Computed values

LaRuZn4 (Pmma) / r2SCAN meta-GGA / ε″ (interband, 0.5 eV) 78 / ε″ (interband, 0.75 eV) 59 / ε″ (interband, 1 eV) 33 / ε″ (interband, 1.25 eV) 27 / ε″ (interband, 1.5 eV) 23 / ε″ (interband, 2 eV) 14
CaIrPd (Imma) / r2SCAN meta-GGA / ε″ (interband, 0.5 eV) 46 / ε″ (interband, 0.75 eV) 35 / ε″ (interband, 1 eV) 42 / ε″ (interband, 1.25 eV) 41 / ε″ (interband, 1.5 eV) 34 / ε″ (interband, 2 eV) 20
Ca3Zn8Sn3 (Immm) / r2SCAN meta-GGA / ε″ (interband, 3 eV) 14 / ε″ (interband, 5 eV) 4.8
ScZr2Al (P4/mmm) / r2SCAN meta-GGA / ε″ (interband, 3 eV) 11 / ε″ (interband, 5 eV) 5.7
BaAu6Al (P4/mmm) / r2SCAN meta-GGA / ε″ (interband, 3 eV) 5.9 / ε″ (interband, 5 eV) 4.8
LaYAsSe (R3m) / r2SCAN+rVV10 / ε″ (interband, 3 eV) 5.5 / ε″ (interband, 5 eV) 8.4
SrMgPd (P-62m) / r2SCAN meta-GGA / ε″ (interband, 3 eV) 6.6 / ε″ (interband, 5 eV) 2.4
SrPd2Ag4 (I4/mmm) / r2SCAN meta-GGA / ε″ (interband, 3 eV) 8.0 / ε″ (interband, 5 eV) 3.8
La2Ag4Zn5 (Fmmm) / r2SCAN meta-GGA / ε″ (interband, 3 eV) 8.7 / ε″ (interband, 5 eV) 5.7
AgAu7Ga3 (C2/m) / r2SCAN meta-GGA / ε″ (interband, 0.5 eV) 112 / ε″ (interband, 0.75 eV) 65 / ε″ (interband, 1 eV) 49 / ε″ (interband, 1.25 eV) 38 / ε″ (interband, 1.5 eV) 30 / ε″ (interband, 2 eV) 16
Hf2Si (I4/mcm) / r2SCAN meta-GGA / ε″ (interband, 0.5 eV) 50 / ε″ (interband, 0.75 eV) 29 / ε″ (interband, 1 eV) 24 / ε″ (interband, 1.25 eV) 21 / ε″ (interband, 1.5 eV) 22 / ε″ (interband, 2 eV) 17
TiNbTe4 (P2/m) / r2SCAN+rVV10 / ε″ (interband, 0.5 eV) 33 / ε″ (interband, 0.75 eV) 22 / ε″ (interband, 1 eV) 18 / ε″ (interband, 1.25 eV) 14 / ε″ (interband, 1.5 eV) 12 / ε″ (interband, 2 eV) 6.7
SrIrGa (P4/nmm) / r2SCAN meta-GGA / ε″ (interband, 0.5 eV) 2.2 / ε″ (interband, 0.75 eV) 13 / ε″ (interband, 1 eV) 56 / ε″ (interband, 1.25 eV) 42 / ε″ (interband, 1.5 eV) 25 / ε″ (interband, 2 eV) 16
MnCoRuSn (F-43m) / r2SCAN meta-GGA / ε″ (interband, 0.5 eV) 20 / ε″ (interband, 0.75 eV) 22 / ε″ (interband, 1 eV) 16 / ε″ (interband, 1.25 eV) 16 / ε″ (interband, 1.5 eV) 19 / ε″ (interband, 2 eV) 23
HgH (Fddd) / r2SCAN+rVV10 / ε″ (interband, 3 eV) 9.4 / ε″ (interband, 5 eV) 5.1
YB2C2 (P4/mbm) / r2SCAN meta-GGA / ε″ (interband, 0.5 eV) 19 / ε″ (interband, 0.75 eV) 13 / ε″ (interband, 1 eV) 4.1 / ε″ (interband, 1.25 eV) 2.0 / ε″ (interband, 1.5 eV) 1.2 / ε″ (interband, 2 eV) 5.0
Cu2AgAu (Cm) / r2SCAN meta-GGA / ε″ (interband, 0.5 eV) 73 / ε″ (interband, 0.75 eV) 26 / ε″ (interband, 1 eV) 11 / ε″ (interband, 1.25 eV) 5.4 / ε″ (interband, 1.5 eV) 3.2 / ε″ (interband, 2 eV) 6.1
RhPtZn (Pm) / r2SCAN meta-GGA / ε″ (interband, 3 eV) 13 / ε″ (interband, 5 eV) 5.8
Y3Te4 (I4/mmm) / r2SCAN+rVV10 / ε″ (interband, 0.5 eV) 0.47 / ε″ (interband, 0.75 eV) 0.17 / ε″ (interband, 1 eV) 0.12 / ε″ (interband, 1.25 eV) 0.25 / ε″ (interband, 1.5 eV) 1.5 / ε″ (interband, 2 eV) 5.7
ZrMnPt2 (I4/mmm) / r2SCAN meta-GGA / ε″ (interband, 0.5 eV) 55 / ε″ (interband, 0.75 eV) 34 / ε″ (interband, 1 eV) 44 / ε″ (interband, 1.25 eV) 42 / ε″ (interband, 1.5 eV) 41 / ε″ (interband, 2 eV) 22
Ru2AlSn (P4/mmm) / r2SCAN meta-GGA / ε″ (interband, 3 eV) 12 / ε″ (interband, 5 eV) 6.3
Ca2PtIn (Amm2) / r2SCAN meta-GGA / ε″ (interband, 0.5 eV) 58 / ε″ (interband, 0.75 eV) 40 / ε″ (interband, 1 eV) 31 / ε″ (interband, 1.25 eV) 20 / ε″ (interband, 1.5 eV) 14 / ε″ (interband, 2 eV) 7.1
Ba2Ag5Zn5 (Amm2) / r2SCAN meta-GGA / ε″ (interband, 3 eV) 7.3 / ε″ (interband, 5 eV) 4.3
Mn5Rh (Cmmm) / r2SCAN meta-GGA / ε″ (interband, 3 eV) 19 / ε″ (interband, 5 eV) 7.8